{"compound": "interstitial N at the coincidence interface of Si-terminated NiSi2(111) with Ta-terminated WC-type TaN(0001)", "system": "one solute atom per 0.88 nm², matched at 7:12 surface cells, rotated by 10.9°, TaN strained by -1% and -1%", "method": "r²SCAN", "remark": "this method missed its lab check; an idealized interface, with no sites tried inside the TaN; the host has moments that may be an artifact; the conductor would break within itself first", "Rice-Wang change in the work of separation per solute atom (negative if embrittling) (solute on the TaN fracture surface) [eV]": -2.03, "change in the work of separation per area (solute on the TaN fracture surface) [J/m²]": -0.37}